Calculated properties

An H atom (neighbours Ga at 1.67 Å (which has 3 O), In at 2.09 Å (4 O), In at 2.43 Å (5 O); nearest O at 2.52 and 2.60 Å) at an O vacancy holding one H (charge 0; as H on metal; the missing O was bonded to 3 In and 1 Ga; nearest metals In at 2.0 Å, Ga at 2.1 Å, In at 2.2 Å, In at 2.3 Å and Zn at 3.2 Å) in amorphous indium gallium zinc oxide with an atomic ratio of In:Ga:Zn = 3:1:2 was studied in LAK on r²SCAN geometries (remark: not checked against measurements; a learned potential made the glass; it may ionize in a larger cell; this form is never the stable one in HSE06), where its ¹H isotropic hyperfine coupling constant equals 92 MHz, its smallest-magnitude eigenvalue of the ¹H hyperfine matrix equals 86.0 MHz, its principal ¹H hyperfine coupling constant of intermediate magnitude equals 88.0 MHz and its ¹H A-tensor principal value (largest by absolute value) equals 101 MHz. An H atom (neighbours Zn at 1.77 Å (which has 3 O), In at 1.88 Å (4 O); nearest O at 2.80 and 2.83 Å) at an O vacancy holding one H (charge 0; as H on metal; the missing O was bonded to 1 In, 1 Ga and 1 Zn; nearest metals In at 1.7 Å, Zn at 2.2 Å, Zn at 3.2 Å, In at 3.4 Å and Ga at 3.4 Å) in low-density amorphous structure of InGaZnO4 at 4.75 grams per cubic centimetre was studied in LAK on r²SCAN geometries (remark: not checked against measurements; a learned potential made the glass; this form is never the stable one in HSE06), where its ¹H isotropic hyperfine coupling constant equals 25.2 MHz, its smallest-magnitude eigenvalue of the ¹H hyperfine matrix equals 23.6 MHz, its principal ¹H hyperfine coupling constant of intermediate magnitude equals 24.2 MHz and its ¹H A-tensor principal value (largest by absolute value) equals 27.8 MHz. An H atom (neighbours Zn at 1.66 Å (which has 4 O), Zn at 1.78 Å (3 O); nearest O at 2.28 and 2.42 Å) at interstitial H (charge 0; as H on metal; nearest metals Zn at 1.7 Å, Zn at 1.8 Å, In at 2.8 Å, Zn at 2.9 Å and Zn at 3.3 Å) in amorphous In-Zn oxide (In:Zn = 1:2) was studied in HSE06 on r²SCAN geometries (remark: a learned potential made the glass; the structure isn't a minimum in HSE06; this form is never the stable one in HSE06), where its ¹H isotropic hyperfine coupling constant equals 631 MHz, its smallest-magnitude eigenvalue of the ¹H hyperfine matrix equals 629 MHz, its principal ¹H hyperfine coupling constant of intermediate magnitude equals 631 MHz and its ¹H A-tensor principal value (largest by absolute value) equals 633 MHz. Within LAK on r²SCAN geometries, an H atom (neighbours Ga at 1.66 Å (which has 3 O), Ga at 1.78 Å (4 O); nearest O at 2.56 and 2.57 Å) at an O vacancy holding one H (charge 0; as H on metal; the missing O was bonded to 3 Ga; nearest metals Ga at 1.7 Å, Ga at 1.8 Å, Ga at 2.4 Å, Ga at 3.4 Å and Ga at 3.7 Å) in non-crystalline Ga-Zn oxide of metal composition Ga:Zn = 5:1 (remark: not checked against measurements; a learned potential made the glass; this form is never the stable one in HSE06) is found to have a ¹H isotropic hyperfine coupling constant of 2.4 MHz, a smallest-magnitude eigenvalue of the ¹H hyperfine matrix of 1.3 MHz, a principal ¹H hyperfine coupling constant of intermediate magnitude of 1.5 MHz and a ¹H A-tensor principal value (largest by absolute value) of 4.4 MHz. An H atom (neighbours Zn at 1.74 Å (which has 4 O), Zn at 1.83 Å (4 O), Zn at 1.87 Å (4 O); nearest O at 2.28 and 2.35 Å) at interstitial H (charge 0; as H on metal; nearest metals Zn at 1.7 Å, Zn at 1.8 Å, Zn at 1.9 Å, Zn at 2.8 Å and Zn at 3.5 Å) in amorphous Ga-Zn oxide (Ga:Zn = 1:2) was studied in LAK on r²SCAN geometries (remark: a learned potential made the glass; the structure isn't a minimum in HSE06; this form is never the stable one in HSE06), where its ¹H isotropic hyperfine coupling constant equals 574 MHz, its smallest-magnitude eigenvalue of the ¹H hyperfine matrix equals 572 MHz, its principal ¹H hyperfine coupling constant of intermediate magnitude equals 574 MHz and its ¹H A-tensor principal value (largest by absolute value) equals 576 MHz. Within LAK on r²SCAN geometries, an H that isn't a hydroxyl's at interstitial H (charge 0; with a neutral H atom or a hole on O) in non-crystalline In-Zn oxide of metal composition In:Zn = 1:5 (remark: a learned potential made the glass; such forms are almost never the stable ones; some sites aren't minima in HSE06; some sites ionize in HSE06) is found to have a ¹H isotropic hyperfine coupling a_iso averaged over 10 sites of 593 MHz, a lowest ¹H A_iso among 10 sites of 235 MHz, an isotropic ¹H HFCC (max. of 10 sites) of 905 MHz and a ¹H isotropic hyperfine coupling (A_iso) scatter (1σ, N = 10 sites) of 190 MHz. Within r2SCAN, an H atom (neighbours Zn at 1.65 Å (which has 3 O), Zn at 2.11 Å (4 O); nearest O at 2.37 and 2.55 Å) with the most spin in its sphere at interstitial H (charge 0; as H on metal; nearest metals Zn at 1.6 Å, Zn at 2.1 Å, Zn at 2.8 Å, Zn at 3.2 Å and In at 3.3 Å) in amorphous In-Ga-Zn oxide (In:Ga:Zn = 1:1:2) (remark: a learned potential made the glass; the structure isn't a minimum in HSE06; this form is never the stable one in HSE06) is found to have a ¹H isotropic hyperfine coupling constant of 720 MHz, a smallest-magnitude eigenvalue of the ¹H hyperfine matrix of 718 MHz, a principal ¹H hyperfine coupling constant of intermediate magnitude of 721 MHz and a ¹H A-tensor principal value (largest by absolute value) of 722 MHz. An H atom (neighbours Zn at 1.61 Å (which has 3 O), Zn at 1.76 Å (4 O); nearest O at 2.67 and 2.73 Å; H at 1.84 Å) at an O vacancy holding two H (charge +1; as two H on metals; the missing O was bonded to 2 In and 2 Zn; nearest metals Zn at 1.8 Å, Zn at 2.4 Å, In at 2.5 Å, In at 2.6 Å and Zn at 2.7 Å) in non-crystalline In-Zn oxide of metal composition In:Zn = 1:3 was studied in LAK on r²SCAN geometries (remark: a learned potential made the glass; the structure isn't a minimum in HSE06; this form is never the stable one in HSE06), where its ¹H isotropic hyperfine coupling constant equals 170 MHz, its smallest-magnitude eigenvalue of the ¹H hyperfine matrix equals 168 MHz, its principal ¹H hyperfine coupling constant of intermediate magnitude equals 169 MHz and its ¹H A-tensor principal value (largest by absolute value) equals 172 MHz. Within r2SCAN, an H atom (neighbours Zn at 1.58 Å (which has 2 O), Ga at 1.85 Å (4 O); nearest O at 2.48 and 2.56 Å) at an O vacancy holding one H (charge 0; as H on metal; the missing O was bonded to 1 Ga and 3 Zn; nearest metals Ga at 1.7 Å, Zn at 2.1 Å, Zn at 2.1 Å, Zn at 2.5 Å and Ga at 3.2 Å) in non-crystalline Ga-Zn oxide of metal composition Ga:Zn = 1:5 (remark: not checked against measurements; a learned potential made the glass; this form is never the stable one in HSE06) is found to have a ¹H isotropic hyperfine coupling constant of 43.7 MHz, a smallest-magnitude eigenvalue of the ¹H hyperfine matrix of 41.4 MHz, a principal ¹H hyperfine coupling constant of intermediate magnitude of 43.2 MHz and a ¹H A-tensor principal value (largest by absolute value) of 46.4 MHz. An H atom (neighbours Ga at 1.87 Å (which has 4 O); nearest O at 2.55 and 2.75 Å; H at 0.908 Å) at an O vacancy holding two H (charge +1; as H2; the missing O was bonded to 1 In and 2 Ga; nearest metals Ga at 2.1 Å, In at 2.5 Å, Ga at 2.6 Å, Ga at 2.9 Å and Ga at 3.4 Å) in amorphous indium gallium zinc oxide with an atomic ratio of In:Ga:Zn = 1:4:1 was studied in LAK on r²SCAN geometries (remark: not checked against measurements; a learned potential made the glass; this form is never the stable one in HSE06), where its ¹H isotropic hyperfine coupling constant equals 270 MHz, its smallest-magnitude eigenvalue of the ¹H hyperfine matrix equals 257 MHz, its principal ¹H hyperfine coupling constant of intermediate magnitude equals 258 MHz and its ¹H A-tensor principal value (largest by absolute value) equals 293 MHz. An H atom (neighbours Ga at 1.55 Å (which has 4 O); nearest O at 2.52 and 2.56 Å) at an O vacancy holding one H (charge 0; as H on metal; the missing O was bonded to 3 Ga; nearest metals Ga at 1.2 Å, Ga at 1.8 Å, Ga at 2.5 Å, Ga at 3.1 Å and Ga at 3.2 Å) in Ga2O3 (amorphous) was studied in LAK on r²SCAN geometries (remark: not checked against measurements; a learned potential made the glass; this form is never the stable one in HSE06), where its ¹H isotropic hyperfine coupling constant equals 16.3 MHz, its smallest-magnitude eigenvalue of the ¹H hyperfine matrix equals 14.1 MHz, its principal ¹H hyperfine coupling constant of intermediate magnitude equals 15.3 MHz and its ¹H A-tensor principal value (largest by absolute value) equals 19.7 MHz. An H atom (neighbours Zn at 1.77 Å (which has 5 O), In at 2.19 Å (4 O); nearest O at 2.54 and 2.70 Å) at an O vacancy holding one H (charge 0; as H on metal; the missing O was bonded to 1 In, 2 Ga and 1 Zn; nearest metals In at 1.8 Å, Ga at 2.0 Å, Zn at 2.2 Å, Ga at 2.5 Å and Ga at 3.5 Å) in amorphous indium gallium zinc oxide with an atomic ratio of In:Ga:Zn = 3:2:1 was studied in LAK on r²SCAN geometries (remark: not checked against measurements; a learned potential made the glass; it may ionize in a larger cell; this form is never the stable one in HSE06), where its ¹H isotropic hyperfine coupling constant equals 281 MHz, its smallest-magnitude eigenvalue of the ¹H hyperfine matrix equals 277 MHz, its principal ¹H hyperfine coupling constant of intermediate magnitude equals 277 MHz and its ¹H A-tensor principal value (largest by absolute value) equals 288 MHz. An H that isn't a hydroxyl's at an O vacancy holding one H (charge 0; with one electron trapped on metals) in amorphous In-Ga-Zn oxide (In:Ga:Zn = 2:1:3) was studied in HSE06 on r²SCAN geometries (remark: not checked against measurements; a learned potential made the glass; such forms are almost never the stable ones; most sites may ionize in a larger cell), where its ¹H isotropic hyperfine coupling a_iso averaged over 6 sites equals 56 MHz, its lowest ¹H A_iso among 6 sites equals 12 MHz, its isotropic ¹H HFCC (max. of 6 sites) equals 124 MHz and its ¹H isotropic hyperfine coupling (A_iso) scatter (1σ, N = 6 sites) equals 45 MHz. An H that isn't a hydroxyl's at an O vacancy holding one H (charge 0; with one electron trapped on metals) in non-crystalline In-Ga oxide of metal composition In:Ga = 1:1 was studied in HSE06 on r²SCAN geometries (remark: not checked against measurements; a learned potential made the glass; such forms are almost never the stable ones; some sites may ionize in a larger cell), where its ¹H isotropic hyperfine coupling a_iso averaged over 5 sites equals 15 MHz, its lowest ¹H A_iso among 5 sites equals 5 MHz, its isotropic ¹H HFCC (max. of 5 sites) equals 32 MHz and its ¹H isotropic hyperfine coupling (A_iso) scatter (1σ, N = 5 sites) equals 10 MHz. An H atom (neighbours Ga at 1.77 Å (which has 3 O), Zn at 1.86 Å (3 O), Zn at 2.02 Å (3 O); nearest O at 2.70 and 2.73 Å) at an O vacancy holding one H (charge 0; as H on metal; the missing O was bonded to 1 Ga and 3 Zn; nearest metals Ga at 1.8 Å, Zn at 1.9 Å, Zn at 2.2 Å, Zn at 2.7 Å and Zn at 3.3 Å) in amorphous indium gallium zinc oxide with an atomic ratio of In:Ga:Zn = 1:3:6 was studied in HSE06 on r²SCAN geometries (remark: not checked against measurements; a learned potential made the glass; this form is never the stable one in HSE06), where its ¹H isotropic hyperfine coupling constant equals 3.6 MHz, its smallest-magnitude eigenvalue of the ¹H hyperfine matrix equals 2.8 MHz, its principal ¹H hyperfine coupling constant of intermediate magnitude equals 2.9 MHz and its ¹H A-tensor principal value (largest by absolute value) equals 5.2 MHz. Within HSE06 on r²SCAN geometries, an H atom (neighbours Ga at 1.63 Å (which has 4 O), Zn at 1.66 Å (3 O); nearest O at 2.55 and 2.62 Å) at an O vacancy holding one H (charge 0; as H on metal; the missing O was bonded to 2 Ga and 1 Zn; nearest metals Zn at 1.8 Å, Ga at 1.8 Å, Ga at 2.4 Å, Ga at 3.0 Å and Ga at 3.3 Å) in non-crystalline Ga-Zn oxide of metal composition Ga:Zn = 2:1 (remark: not checked against measurements; a learned potential made the glass; this form is never the stable one in HSE06) is found to have a ¹H isotropic hyperfine coupling constant of 3.6 MHz, a smallest-magnitude eigenvalue of the ¹H hyperfine matrix of 2.2 MHz, a principal ¹H hyperfine coupling constant of intermediate magnitude of 2.9 MHz and a ¹H A-tensor principal value (largest by absolute value) of 5.7 MHz. An H atom (neighbours Ga at 1.71 Å (which has 3 O), In at 1.99 Å (5 O); nearest O at 2.65 and 2.70 Å) at an O vacancy holding one H (charge 0; as H on metal; the missing O was bonded to 1 In and 2 Ga; nearest metals Ga at 1.6 Å, Ga at 1.9 Å, In at 2.5 Å, Zn at 3.3 Å and In at 3.5 Å) in amorphous In-Ga-Zn oxide (In:Ga:Zn = 1:3:2) was studied in LAK on r²SCAN geometries (remark: not checked against measurements; a learned potential made the glass; it may ionize in a larger cell; this form is never the stable one in HSE06), where its ¹H isotropic hyperfine coupling constant equals 154 MHz, its smallest-magnitude eigenvalue of the ¹H hyperfine matrix equals 146 MHz, its principal ¹H hyperfine coupling constant of intermediate magnitude equals 148 MHz and its ¹H A-tensor principal value (largest by absolute value) equals 170 MHz. Within r2SCAN, an H atom (neighbours Zn at 1.68 Å (which has 4 O), Zn at 1.99 Å (4 O); nearest O at 2.35 and 2.55 Å) at interstitial H (charge 0; as H on metal; nearest metals Zn at 1.7 Å, Zn at 2.0 Å, Zn at 2.5 Å, In at 2.6 Å and Zn at 3.0 Å) in amorphous indium gallium zinc oxide with an atomic ratio of In:Ga:Zn = 5:1:6 (remark: a learned potential made the glass; the structure isn't a minimum in HSE06; this form is never the stable one in HSE06) is found to have a ¹H isotropic hyperfine coupling constant of 618 MHz, a smallest-magnitude eigenvalue of the ¹H hyperfine matrix of 616 MHz, a principal ¹H hyperfine coupling constant of intermediate magnitude of 618 MHz and a ¹H A-tensor principal value (largest by absolute value) of 619 MHz. Within r2SCAN, an H atom (neighbours Zn at 1.94 Å (which has 4 O); nearest O at 2.18 and 2.59 Å) with the most spin in its sphere at interstitial H (charge 0; as H on metal; nearest metals Zn at 1.9 Å, Ga at 2.7 Å, Ga at 3.0 Å, Ga at 3.2 Å and Zn at 3.4 Å) in amorphous indium gallium zinc oxide with an atomic ratio of In:Ga:Zn = 1:2:1 (remark: a learned potential made the glass; the structure isn't a minimum in HSE06; this form is never the stable one in HSE06) is found to have a ¹H isotropic hyperfine coupling constant of 1162 MHz, a smallest-magnitude eigenvalue of the ¹H hyperfine matrix of 1160 MHz, a principal ¹H hyperfine coupling constant of intermediate magnitude of 1163 MHz and a ¹H A-tensor principal value (largest by absolute value) of 1164 MHz. An H atom (neighbours Zn at 1.76 Å (which has 4 O), Zn at 1.89 Å (4 O); nearest O at 2.27 and 2.30 Å) with the most spin in its sphere at interstitial H (charge 0; as H on metal; nearest metals Zn at 1.8 Å, Zn at 1.9 Å, Ga at 2.5 Å, Ga at 3.2 Å and Zn at 3.5 Å) in non-crystalline Ga-Zn oxide of metal composition Ga:Zn = 1:1 was studied in r2SCAN (remark: a learned potential made the glass; the structure isn't a minimum in HSE06; this form is never the stable one in HSE06), where its ¹H isotropic hyperfine coupling constant equals 814 MHz, its smallest-magnitude eigenvalue of the ¹H hyperfine matrix equals 811 MHz, its principal ¹H hyperfine coupling constant of intermediate magnitude equals 814 MHz and its ¹H A-tensor principal value (largest by absolute value) equals 816 MHz. An H atom (no metal; nearest O at 2.27 and 2.44 Å; H at 0.748 Å) at an O vacancy holding two H (charge +1; as H2; the missing O was bonded to 1 In, 2 Ga and 1 Zn; nearest metals Ga at 2.1 Å, Ga at 2.3 Å, In at 2.4 Å, Zn at 2.8 Å and Ga at 3.4 Å) in amorphous In-Ga-Zn oxide (In:Ga:Zn = 2:3:1) was studied in LAK on r²SCAN geometries (remark: not checked against measurements; a learned potential made the glass; this form is never the stable one in HSE06), where its ¹H isotropic hyperfine coupling constant equals 21.5 MHz, its smallest-magnitude eigenvalue of the ¹H hyperfine matrix equals 18.7 MHz, its principal ¹H hyperfine coupling constant of intermediate magnitude equals 21.3 MHz and its ¹H A-tensor principal value (largest by absolute value) equals 24.5 MHz. An H that isn't a hydroxyl's at an O vacancy holding one H (charge 0; with one electron trapped on metals) in amorphous In-Ga oxide (In:Ga = 1:2) was studied in r2SCAN (remark: not checked against measurements; a learned potential made the glass; such forms are almost never the stable ones; some sites may ionize in a larger cell), where its ¹H isotropic hyperfine coupling a_iso averaged over 7 sites equals 78 MHz, its lowest ¹H A_iso among 7 sites equals 9 MHz, its isotropic ¹H HFCC (max. of 7 sites) equals 176 MHz and its ¹H isotropic hyperfine coupling (A_iso) scatter (1σ, N = 7 sites) equals 68 MHz. An H atom (neighbours Zn at 1.73 Å (which has 4 O); nearest O at 2.21 and 2.54 Å) at interstitial H (charge 0; as H on metal; nearest metals Zn at 1.7 Å, In at 2.7 Å, In at 2.7 Å, In at 2.8 Å and In at 3.0 Å) in amorphous In-Ga-Zn oxide (In:Ga:Zn = 4:1:1) was studied in LAK on r²SCAN geometries (remark: a learned potential made the glass; this form is never the stable one in HSE06), where its ¹H isotropic hyperfine coupling constant equals 829 MHz, its smallest-magnitude eigenvalue of the ¹H hyperfine matrix equals 828 MHz, its principal ¹H hyperfine coupling constant of intermediate magnitude equals 829 MHz and its ¹H A-tensor principal value (largest by absolute value) equals 829 MHz. An H atom (neighbours Ga at 1.84 Å (which has 5 O); nearest O at 2.57 and 2.64 Å; H at 0.884 Å) at an O vacancy holding two H (charge +1; as H2; the missing O was bonded to 3 Ga; nearest metals Ga at 2.2 Å, Ga at 2.2 Å, Ga at 2.5 Å, In at 3.5 Å and Ga at 3.7 Å) in non-crystalline In-Ga oxide of metal composition In:Ga = 1:5 was studied in HSE06 on r²SCAN geometries (remark: not checked against measurements; a learned potential made the glass; it may ionize in a larger cell; this form is never the stable one in HSE06), where its ¹H isotropic hyperfine coupling constant equals 177 MHz, its smallest-magnitude eigenvalue of the ¹H hyperfine matrix equals 162 MHz, its principal ¹H hyperfine coupling constant of intermediate magnitude equals 162 MHz and its ¹H A-tensor principal value (largest by absolute value) equals 206 MHz.